Computed values

tetragonal NiPt2Cu (#123) by r2SCAN + spin-orbit coupling => mL(Ni) with spins along the c direction 0.051 μB, mL(Pt) with spins along the c direction 0.050 μB, Ni orbital moment for magnetization along [110] 0.005 μB, Pt orbital moment for magnetization along [110] 0.073 μB
FeRhIr2 (I4/mmm) by r2SCAN + spin-orbit coupling => mL(Fe) with spins along the c direction 0.070 μB, mL(Rh) with spins along the c direction 0.025 μB, mL(Ir) with spins along the c direction 0.003 μB, orbital magnetic moment of rhodium with spins along the a axis 0.021 μB
Na2MnS3 (C2/m) by r2SCAN + spin-orbit coupling => manganese orbital moment m_orb for the [0.35 0 1] spin direction 0.002 μB, orbital magnetic moment of manganese with spins along the b axis 0.001 μB
tetragonal VRuPt2 (#123) by r2SCAN + spin-orbit coupling => mL(V) with spins along the c direction -0.019 μB, mL(Ru) with spins along the c direction 0.046 μB, mL(Pt) with spins along the c direction 0.029 μB, orbital magnetic moment of ruthenium with spins along the a axis 0.046 μB, orbital magnetic moment of platinum with spins along the a axis 0.020 μB
tetragonal Mg2FeRh5Si2 (#127) by r2SCAN + spin-orbit coupling => mL(Fe) with spins along the c direction 0.058 μB, orbital magnetic moment of iron with spins along the a axis 0.053 μB
tetragonal ScFeRu4Ga2 (#123) by r2SCAN + spin-orbit coupling => mL(Ru) with spins along the c direction -0.014 μB, orbital magnetic moment of iron with spins along the b axis 0.056 μB, orbital magnetic moment of ruthenium with spins along the b axis -0.012 μB
monoclinic FeCoPd2 (#8) by r2SCAN + spin-orbit coupling => iron orbital moment m_orb for the [−0.23 0 1] spin direction 0.062 μB, cobalt orbital moment m_orb for the [−0.23 0 1] spin direction 0.085 μB, iron orbital moment m_orb for the [0.72 0 1] spin direction 0.048 μB, cobalt orbital moment m_orb for the [0.72 0 1] spin direction 0.087 μB
rhombohedral Ca2Co2Ni15 (#166) by r2SCAN + spin-orbit coupling => mL(Ca) with spins along the c direction -0.002 μB, orbital magnetic moment of calcium with spins along the a axis -0.001 μB
rhombohedral Nb2Fe3Ge (#166) by r2SCAN + spin-orbit coupling => mL(Nb) with spins along the c direction 0.009 μB, orbital magnetic moment of iron with spins along the a axis 0.055 μB
tetragonal Ti2MoCo (#123) by r2SCAN + spin-orbit coupling => mL(Mo) with spins along the c direction 0.002 μB, orbital magnetic moment of titanium with spins along the a axis -0.011 μB, orbital magnetic moment of molybdenum with spins along the a axis 0.000 μB
orthorhombic La2Co2SiC (#71) by r2SCAN + spin-orbit coupling => Co orbital moment for magnetization along [1 −3 0] 0.042 μB, cobalt orbital moment m_orb for the [1 0.15 0] spin direction 0.045 μB
tetragonal ZrMnPt6 (#123) by r2SCAN + spin-orbit coupling => mL(Mn) with spins along the c direction 0.026 μB, orbital magnetic moment of manganese with spins along the a axis 0.023 μB
monoclinic MgMn2Br6 (#12) by r2SCAN + spin-orbit coupling => orbital magnetic moment of manganese with spins along the b axis 0.012 μB, manganese orbital moment m_orb for the [1 0 0.19] spin direction 0.012 μB
VBSe3 (R-3) by r2SCAN + spin-orbit coupling => orbital magnetic moment of selenium with spins along the a axis 0.006 μB
monoclinic Co2ZnB (#12) by r2SCAN + spin-orbit coupling => orbital magnetic moment of boron with spins along the b axis -0.001 μB, boron orbital moment m_orb for the [0.53 0 1] spin direction -0.002 μB
orthorhombic Fe2RhPd3 (#65) by r2SCAN + spin-orbit coupling => orbital magnetic moment of iron with spins along the a axis 0.064 μB, orbital magnetic moment of rhodium with spins along the a axis 0.063 μB, mL(Fe) with spins along the c direction 0.059 μB, mL(Rh) with spins along the c direction 0.065 μB
tetragonal LaCo2Sb2 (#129) by r2SCAN + spin-orbit coupling => mL(La) with spins along the c direction -0.005 μB, orbital magnetic moment of lanthanum with spins along the a axis -0.010 μB
K2MnH5 (P4/mmm) by r2SCAN + spin-orbit coupling => mL(Mn) with spins along the c direction -0.006 μB, orbital magnetic moment of manganese with spins along the a axis 0.008 μB
tetragonal V3RhIr2 (#123) by r2SCAN + spin-orbit coupling => mL(Ir) with spins along the c direction -0.002 μB
CrSeI (Cmcm) by r2SCAN + spin-orbit coupling => orbital magnetic moment of selenium with spins along the a axis 0.007 μB, orbital magnetic moment of iodine with spins along the a axis 0.013 μB, orbital magnetic moment of iodine with spins along the b axis 0.011 μB
hexagonal Zr6FeP2 (#189) by r2SCAN + spin-orbit coupling => orbital magnetic moment of iron with spins along the b axis 0.039 μB
cubic Cs2KCrH6 (#225) by r2SCAN + spin-orbit coupling => Cr orbital moment for magnetization along [1 1 −1] -0.019 μB, Cr orbital moment for magnetization along [1 −1 0] -0.019 μB
hexagonal MnRhGe (#194) by r2SCAN + spin-orbit coupling => mL(Mn) with spins along the c direction 0.016 μB, orbital magnetic moment of manganese with spins along the a axis 0.012 μB
orthorhombic Fe4Pd3Pt (#51) by r2SCAN + spin-orbit coupling => mL(Pt) with spins along the c direction 0.100 μB
FeRh2Pt8 (C2/m) by r2SCAN + spin-orbit coupling => orbital magnetic moment of iron with spins along the b axis 0.073 μB, orbital magnetic moment of rhodium with spins along the b axis 0.030 μB, iron orbital moment m_orb for the [0.23 0 1] spin direction 0.072 μB, rhodium orbital moment m_orb for the [0.23 0 1] spin direction 0.028 μB
ScCoRuAl (F-43m) by r2SCAN + spin-orbit coupling => Sc orbital moment for magnetization along [1 −1 1] -0.006 μB, Co orbital moment for magnetization along [1 −1 1] 0.046 μB, Ru orbital moment for magnetization along [1 −1 1] 0.005 μB, Sc orbital moment for magnetization along [110] -0.005 μB, Co orbital moment for magnetization along [110] 0.043 μB
CrPt2Zn (I4/mmm) by r2SCAN + spin-orbit coupling => mL(Cr) with spins along the c direction 0.023 μB, orbital magnetic moment of chromium with spins along the a axis 0.057 μB
ScZrCoNi (F-43m) by r2SCAN + spin-orbit coupling => orbital magnetic moment of nickel with spins along the a axis 0.034 μB
tetragonal Hf2MnPd9 (#123) by r2SCAN + spin-orbit coupling => mL(Mn) with spins along the c direction 0.016 μB, orbital magnetic moment of manganese with spins along the a axis 0.016 μB
monoclinic Mn2TiS4 (#12) by r2SCAN + spin-orbit coupling => orbital magnetic moment of manganese with spins along the b axis 0.005 μB, manganese orbital moment m_orb for the [0.48 0 1] spin direction 0.005 μB
PbFCl-type EuIF by r2SCAN + spin-orbit coupling => mL(Eu) with spins along the c direction -0.009 μB, mL(I) with spins along the c direction 0.004 μB, orbital magnetic moment of europium with spins along the a axis -0.004 μB
tetragonal V2FeB2 (#127) by r2SCAN + spin-orbit coupling => mL(Fe) with spins along the c direction 0.029 μB, orbital magnetic moment of iron with spins along the a axis 0.034 μB